DFT results

Ti3VCN3 (R3m), (11-20) surface, 4.4 Å film / HSE06 (remark: doubtful: it includes the strain energy of another functional's geometry) / surface energy per unit area: 3.11 J m-2
SrLaAsS (R3m), (11-20) surface, 4.3 Å film / HSE06 / surface energy per unit area: 0.78 J m-2
Cu₂Ni₂Co(101̄0) slab (P3̄m1), 8.6 Å film / HSE06 (remark: doubtful: it includes the strain energy of another functional's geometry) / surface energy per unit area: 1.40 J m-2
Ta₂SrO₆(101̄1) slab (P3̄1m), 10.4 Å film / HSE06 / surface energy per unit area: 0.71 J m-2
Ni4AgAl5 (P4/mmm), (101) surface, 11.3 Å film / TM (remark: doubtful: it includes the strain energy of another functional's geometry) / surface energy per unit area: 2.46 J m-2
W₂Si(010) slab (Fddd), 6.3 Å film / MACE-MPA-0 (machine-learned potential) / surface energy per unit area: 2.43 J m-2
Ga₄InP₄Sb(100) slab (Imm2), 4.0 Å film / HSE06 / surface energy per unit area: 0.51 J m-2
CoRh(110) slab (P4mm), 7.4 Å film / r2SCAN (remark: doubtful: it includes the strain energy of another functional's geometry) / surface energy per unit area: 2.25 J m-2
Co2Ni3Cu2 (I4mm), (100) surface, 4.9 Å film / PBEsol / surface energy per unit area: 2.41 J m-2
IrScY(010) slab (Pnma), 12.7 Å film / r2SCAN / surface energy per unit area: 1.28 J m-2
Ta₂Sr₂O₇(110) slab (C2/m), 16.7 Å film / r2SCAN / surface energy per unit area: 0.64 J m-2
In₂Ni₉La(100) slab (P4/mbm), 8.2 Å film / PBEsol / surface energy per unit area: 1.95 J m-2
Al₃Ni₅(100) slab (Pbam), 4.9 Å film / HSE06 (remark: doubtful: it includes the strain energy of another functional's geometry) / surface energy per unit area: 2.29 J m-2
ScRbCs₂F₆(110) slab (Fm3̄m), 6.6 Å film / LDA (remark: doubtful: it includes the strain energy of another functional's geometry) / surface energy per unit area: 0.32 J m-2
CaPtH4 (Immm), (100) surface, 5.8 Å film / LDA (remark: doubtful: it includes the strain energy of another functional's geometry) / surface energy per unit area: 0.81 J m-2
Ge5Si3C2 (Imm2), (100) surface, 7.2 Å film / r2SCAN / surface energy per unit area: 1.14 J m-2